First-principles data

Pb₄Sn₄Se₃Te₅ (#8), neutral missing Pb atom (site 1 of 3), pure-element reservoirs, 32-atom supercell by DFT-LDA -> defect formation energy 1.41 eV